Computed values

[r2SCAN meta-GGA] AlKRb2F6 (space group P-3m1, trigonal) (remark: without LO-TO splitting): maximum zone-center phonon frequency (no LO-TO splitting) = 593 cm-1
[r2SCAN meta-GGA] ordered Sc0.75Al0.25N (space group I4/mmm, tetragonal), under 5 GPa (remark: without LO-TO splitting): maximum zone-center phonon frequency (no LO-TO splitting) = 629 cm-1
[rVV10+SOC] fluorite-type PtAl2 (space group Fm-3m), +1.2% uniaxial strain along [111] (remark: without LO-TO splitting): maximum zone-center phonon frequency (no LO-TO splitting) = 273 cm-1
[PET-OMat-S (machine-learned potential)] ZnHf2N (space group P63/mmc, hexagonal), under 3 GPa (remark: without LO-TO splitting): maximum zone-center phonon frequency (no LO-TO splitting) = 545 cm-1